Simulation summary

## SiO2 on Si(001) (model 3), Si dangling bond (backed by three Si, a centre of the Pb family) near the interface, 0.9 Å into the Si from interface 1, total charge 0, reaction: Si-H + HF → Si-F + H2
DFT-r2SCAN results
remark: one path at one site in one model; not checked against measurements
E_IS − [E(neutral passivated site) + E(HF, gas)]: -0.33 eV
transition-state energy E_TS referenced to the isolated neutral passivated dangling bond and HF(g): 1.20 eV
ΔE_rxn (separated reactants → separated products): -0.97 eV